Calculated properties

Calculations on CuAu-type NbIr (-0.8% biaxial strain in the (110) plane) with DFT-r2SCAN (remark: without LO-TO splitting) yield a top zone-centre optical mode of 208 cm-1.

Calculations on GeSc2Te4 (R3m) with rVV10 (remark: without LO-TO splitting) yield a top zone-centre optical mode of 234 cm-1.

Calculations on ZnSnO3 (Amm2) with DFT-PBEsol (remark: without LO-TO splitting) yield a top zone-centre optical mode of 722 cm-1.

With DFT (LDA), we obtain for Pb2MgSnSe4 (P2/m) (remark: without LO-TO splitting) a top zone-centre optical mode of 194 cm-1.